Simulation summary

MgNZr2 in R-3m, rhombohedral by r2SCAN => energy of the cheapest swap of two unlike atoms 1.60 eV
O2P6Sr11 in C2, monoclinic, (11-1) surface plane by r2SCAN (remark: may be polar) => surface energy 0.6 J/m2
CNb3Si3W2 in P6_3/mcm, hexagonal, (10-10) surface plane by r2SCAN => surface energy 2.3 J/m2
C6Hg2Ta7 in P-3m1, trigonal, spin polarisation off by r2SCAN => density 14.86 g/cm³, cohesive energy 7.37 eV/atom, states at Fermi level 0.383 per eV per atom
Bi11InPd6 in Cm, monoclinic, (100) surface plane by RPBE => adsorption energy of H by RPBE 0.52 eV, adsorption energy of CO by RPBE -0.26 eV, adsorption energy of H less that of CO by RPBE 0.78 eV
TaRu3 in Pm-3m by r2SCAN, from the Fermi surface => mean plasma frequency 7.90 eV
Ni3Si (trinickel silicide) in I-4, tetragonal by r2SCAN => volume 11 Å³/atom
Ba3O7Si2 in P2_1/c, monoclinic by r2SCAN => density 4.56 g/cm³, energy above competing phases 26 meV/atom, cohesive energy 6.17 eV/atom